Computed values

SrSiP2 [#122] / r2SCAN meta-GGA / atomic volume: 23.0 A^3/atom
Li2TlInCl6 [R-3] / r2SCAN+rVV10 / electric field gradient (EFG) V_zz at indium nuclei: 1.11 ×10²¹ V/m² / In-site field-gradient asymmetry parameter: 0.00 / absolute value of the nuclear quadrupole coupling constant of indium: 20.7 MHz / max. NQR freq. (In): 3.46 MHz / electric field gradient (EFG) V_zz at chlorine nuclei: 10.0 ×10²¹ V/m² / Cl-site field-gradient asymmetry parameter: 0.15
ZrRb2As2S6 [#147] / r2SCAN+rVV10 / formation energy: -1.08 eV atom⁻¹
BaGa4Sb2O12 [I4/m] / r2SCAN meta-GGA / electron effective mass in the ab plane: 0.35 m0 / conduction-band effective mass along c: 0.29 m0
NaLi2AcBi2 [P-3m1] / r2SCAN + SOC / VB spin splitting: 0.00 meV / valence-band linear Rashba/Dresselhaus spin-splitting coefficient: 0.00 eV Å / spin-splitting energy ΔE (CB): 0.00 meV / spin-splitting parameter α of the conduction band: 0.00 eV Å
Sr2Cu2Au intermetallic [#12] / r2SCAN meta-GGA / average Bader volume per Sr atom: 21.3 Å^3 / average Bader volume per Cu atom: 26.6 Å^3 / average Bader volume per Au atom: 32.3 Å^3
Co3Zn5 [Cmmm] / r2SCAN meta-GGA / average interband ε₂ between 800 and 2500 nm: 20
LiGaSe2O6 [#122] / r2SCAN meta-GGA / absolute value of the nuclear quadrupole coupling constant of gallium: 4.30 MHz / max. NQR freq. (Ga): 2.27 MHz / electric field gradient (EFG) V_zz at selenium nuclei: -35.1 ×10²¹ V/m² / Se-site field-gradient asymmetry parameter: 0.10
Ca2PtAu3Ga4 intermetallic [#115] / r2SCAN meta-GGA / avg. Bader charge (Ca): 1.47 e / avg. Bader charge (Pt): -1.02 e / avg. Bader charge (Au): -1.16 e / avg. Bader charge (Ga): 0.39 e
PbCuF6 [P-1] / r2SCAN+U / 2p orbital population per F atom (occupied states): 5.6 / occupied F 2p band center relative to the valence band maximum: -2.77 eV
Ba2TbSbO6 [Fm-3m] / r2SCAN meta-GGA / shear modulus μ: 85.7 GPa / Young's modulus: 215 GPa / Poisson's ratio: 0.25 / theoretical density: 7.15 g/cc / bulk modulus under hydrostatic loading: 145 GPa / Ranganathan–Ostoja-Starzewski anisotropy index: 0.17
La6TeSe3S2 [#12] / r2SCAN+rVV10 / worst-axis resistivity scaling figure of merit ρ_0 × λ: 23.2 ×10⁻¹⁶ Ω m²
Na2In(CO3)(PO4) [P21/m] / r2SCAN meta-GGA / atomic volume: 13.3 A^3/atom
Mg2NiAu intermetallic [#123] / r2SCAN meta-GGA / optical dielectric constant (real part, 633 nm): -11 / imaginary part of the dielectric function at 633 nm: 17
Ni2ScGe2Si [#139] / r2SCAN meta-GGA / ω_p: 4.46 eV / √⟨v_F²⟩: 4.94 ×10⁵ m/s / ρλ: 12.9 ×10⁻¹⁶ Ω m² / smallest intraband plasma frequency: 3.74 eV / largest principal plasma frequency: 4.78 eV / resistivity × MFP along the best axis: 11.1 ×10⁻¹⁶ Ω m²
Y3Mg3Zn2Ga intermetallic [#189] / r2SCAN meta-GGA / N_4d(E_F) of Y in states/(eV·Y atom): 1.24 / N_3d(E_F) of Zn in states/(eV·Zn atom): 0.012 / N_4s(E_F) of Ga in states/(eV·Ga atom): 0.006 / N_4p(E_F) of Ga in states/(eV·Ga atom): 0.39